Computed values

Compound & System & Method & Remark & Result \\
\hline
chlorine at the coincidence-lattice interface of copper (111) with the titanium-terminated (111) face of TiN & one solute per 0.66 nm² of interface, lattice-matched at 4:3 surface cells with a 30° twist, mismatch strain of -2.4% and -2.4% taken up by TiN & r2SCAN & not checked against measurements; an idealized interface, with no sites tried inside the TiN; the conductor would break within itself first & solute free-surface segregation energy, TiN fracture surface vs bulk Cu substitutional site (negative if favourable) -5.48 eV \\
Sc at the Σ5 (210)[001] symmetric tilt grain boundary in fcc Cu & one solute atom per 0.86 nm² & r2SCAN & not checked against measurements & surface segregation energy from a substitutional site in bulk Cu, solute left at its as-cleaved site (negative if bound) -0.59 eV \\
Al at the coherent interface of Cu(111) with two sheets of h-BN & one solute atom per 0.66 nm², matched at 1:1 surface cells, rotated by 0°, BN strained by 0.7% and 0.7% & r²SCAN+rVV10 & not checked against measurements; an idealized interface, with no sites tried inside the BN; may not be fully relaxed & ΔE_seg^s, bulk Cu substitutional site → Cu fracture surface (negative if segregation is favored) -0.22 eV \\
Cl at the coincidence interface of Cu(111) with two sheets of graphene & one solute atom per 0.66 nm², matched at 12:13 surface cells, rotated by 16.1°, graphene strained by -1.5% and -1.5% & r²SCAN+rVV10 & not checked against measurements; an idealized interface, with no sites tried inside the graphene & free-surface segregation energy from a substitutional site in bulk Cu (negative if bound) (solute on the graphene fracture surface) -1.09 eV \\
interfacial Bi in the Cu(111)/Ta-TaN(0001) coincidence interface (Ta-terminated TaN, WC structure type) & one solute per 0.66 nm² of interface, lattice-matched at 4:3 surface cells with a 30° twist, mismatch strain of -0.6% and -0.6% taken up by TaN & r2SCAN & not checked against measurements; an idealized interface, with no sites tried inside the TaN; the host has moments that may be an artifact; the conductor would break within itself first & ΔE_seg^s, bulk Cu substitutional site → Cu fracture surface (negative if segregation is favored) -2.77 eV \\
silver at the coincidence-lattice interface between Cu(111) and the N-terminated (000-1) face of wurtzite-structure AlN & one solute per 0.72 nm² of interface, lattice-matched at 13:9 surface cells with a 13.9° twist, mismatch strain of -2.2% and -2.2% taken up by AlN & r2SCAN & not checked against measurements; an idealized interface, with no sites tried inside the AlN; the fracture surfaces are metastable; the conductor would break within itself first; includes a transfer of charge that parted faces wouldn't have & solute free-surface segregation energy, AlN fracture surface vs bulk Cu substitutional site (negative if favourable) -0.52 eV \\
Sn at the coincidence interface of Cu(111) with Ru(0001) & one solute atom per 0.72 nm², matched at 13:12 surface cells, rotated by 16.1°, Ru strained by -2.7% and -2.7% & r2SCAN & not checked against measurements; an idealized interface, with no sites tried inside the Ru; the conductor would break within itself first & E_seg^FS (solute on the Ru fracture surface vs. substitutional in bulk Cu, negative if bound) -1.52 eV \\
iron at the coincidence-lattice interface of copper (111) with the (0001) face of β-phase Si3N4 & one solute per 0.50 nm² of interface, lattice-matched at 9:1 surface cells with a 0° twist, mismatch strain of -0.3% and -0.3% taken up by Si3N4 & r2SCAN & not checked against measurements; an idealized interface, with no sites tried inside the Si3N4; the conductor would break within itself first; the fracture surfaces are metastable & ΔE_seg^s, bulk Cu substitutional site → Cu fracture surface (negative if segregation is favored) -0.01 eV \\